First-principles data

Formula & Symmetry & System & Method & Remark & ΔE_sub [eV] \\
\hline
K2SrZn2S4 & C2/m & Sb substituting for S (3-fold site), 1 in 24 & MACE-MPA-0 (machine-learned potential) & - & 2.3 \\
Ag4Zn2Al & Cmmm, #65 & Si incorporated on the Al sublattice (Si_Al), site fraction 1/4 & hybrid DFT (HSE06) & doubtful & 0.6 \\
AlB2-type hafnium diboride & - & Mn incorporated on the Hf sublattice (Mn_Hf), site fraction 1/8 & DFT (r2SCAN) & - & 3.0 \\
β-CaB2H8 & P42/m, #84 & Y incorporated on the Ca sublattice (Y_Ca), site fraction 1/4 & DFT (r2SCAN) & - & 1.5 \\
CeMnNi4 & F-43m, #216 & La incorporated on the Ce sublattice (La_Ce), site fraction 1/4 & DFT (r2SCAN) & - & 0.6 \\
Li3H3N2 & Pm, #6 & O incorporated on the N sublattice (O_N) (4-fold site), site fraction 1/8 & DFT (r2SCAN) & - & 0.0 \\
chalcopyrite copper gallium sulfide & I-42d, #122 & Na incorporated on the Ga sublattice (Na_Ga), site fraction 1/8 & DFT (LDA) & doubtful: it includes the strain energy of another functional's geometry & 1.2 \\
gallium(II) sulfide (GaS) & R-3m, #166 & Te incorporated on the S sublattice (Te_S), site fraction 1/26 & HSE06+D3(BJ) & doubtful: it includes the strain energy of another functional's geometry & 1.2 \\
W3B2 & P4/mbm, #127 & Ga incorporated on the B sublattice (Ga_B), site fraction 1/12 & DFT-PBEsol & - & 2.4 \\
Ca$_2$O$_4$Sn & Pbam, #55 & Re dopant on a Sn site, sublattice concentration 1/4 & hybrid DFT (HSE06) & doubtful: it includes the strain energy of another functional's geometry & 1.1 \\
Zr2In9 & P-3m1 & Ta substituting for Zr, 1 in 6 & PET-OMAD-S (machine-learned potential) & - & 2.1 \\
germanium disulfide (GeS2) & Fdd2, #43 & Fe incorporated on the Ge sublattice (Fe_Ge) (site 1 of 2), site fraction 1/12 & hybrid DFT (HSE06) & - & 1.3 \\
Mg12AuIn3 & P4/mmm, #123 & Tl incorporated on the In sublattice (Tl_In) (site 1 of 2), site fraction 1/6 & TM & doubtful: it includes the strain energy of another functional's geometry & 0.2 \\
Fe7InN2 & Fm-3m, #225 & Si incorporated on the In sublattice (Si_In), site fraction 1/4 & DFT-PBEsol & - & -1.9 \\
Y2Sc3InN6 & P4mm, #99 & Cd incorporated on the In sublattice (Cd_In), site fraction 1/4 & DFT (r2SCAN) & doubtful & 1.3 \\
CdZn2S3 & R3m & Sb substituting for Zn (site 1 of 2), 1 in 8 & hybrid DFT (HSE06) & doubtful: it includes the strain energy of another functional's geometry & 3.8 \\
Rb2PdI2Br4 & I4/mmm & Te substituting for Br, 1 in 16 & r2SCAN+SOC & doubtful: it includes the strain energy of another functional's geometry & 1.4 \\
SnSe & I4/mmm & S substituting for Se, 1 in 18 & DFT (r2SCAN) & - & 0.0 \\
Ti6NbMoC4 & R3m, #160 & Hf incorporated on the Ti sublattice (Hf_Ti) (site 1 of 2), site fraction 1/12 & r2SCAN+SOC & doubtful: it includes the strain energy of another functional's geometry & 0.1 \\
Cd5HgSeTe5 & P3m1, #156 & Zn incorporated on the Hg sublattice (Zn_Hg), site fraction 1/4 & DFT (r2SCAN) & - & -0.7 \\
rock-salt hafnium carbide & Fm-3m, #225 & Na incorporated on the Hf sublattice (Na_Hf), site fraction 1/16 & DFT (r2SCAN) & - & 7.2 \\
In2Al2PAs3 & Amm2, #38 & Sn incorporated on the As sublattice (Sn_As) (site 1 of 2), site fraction 1/12 & DFT (r2SCAN) & - & 2.2 \\
Ni6HfGe4 & P-6m2, #187 & Cu incorporated on the Ni sublattice (Cu_Ni) (11-fold site), site fraction 1/18 & DFT (r2SCAN) & - & 0.7 \\
Zr3SiO8 & I-42m, #121 & F incorporated on the O sublattice (F_O) (4-fold site), site fraction 1/32 & hybrid DFT (HSE06) & - & 1.8 \\
RuCd2C6N6 & P-31m, #162 & As incorporated on the N sublattice (As_N), site fraction 1/18 & hybrid DFT (HSE06) & - & 3.3 \\
YCuOSe & P4/nmm, #129 & Zn incorporated on the Cu sublattice (Zn_Cu), site fraction 1/8 & optB88-vdW & doubtful: it includes the strain energy of another functional's geometry & 0.9 \\
InGa2AlSb4 & I-42m, #121 & B incorporated on the Al sublattice (B_Al), site fraction 1/5 & DFT (r2SCAN) & - & 1.8 \\
Li2MnBr5 & Cm, #8 & Cd incorporated on the Mn sublattice (Cd_Mn), site fraction 1/4 & DFT-PBEsol & - & 0.6 \\
TiAu3Zn2 & P4/mmm & Cu substituting for Zn, 1 in 8 & DFT-PBEsol & - & 0.4 \\
CdHgS2 & Pna21 & Se substituting for S (site 2 of 2), 1 in 16 & hybrid DFT (HSE06) & doubtful: it includes the strain energy of another functional's geometry & 0.0 \\
Ca3AsP2 & P-62m, #189 & Ga incorporated on the As sublattice (Ga_As), site fraction 1/6 & SCAN & doubtful: it includes the strain energy of another functional's geometry & 2.1 \\
Au4Cu4Ge & I4/mmm, #139 & In incorporated on the Au sublattice (In_Au), site fraction 1/12 & hybrid DFT (HSE06) & doubtful & -0.1 \\